Computed values

When a neutral C vacancy (V_C) in Nb₃C₂I in No. 164 (24-site supercell) is calculated with DFT-PBEsol, the N(E) within ~0.4 eV of EF is 0.435 states/eV per atom.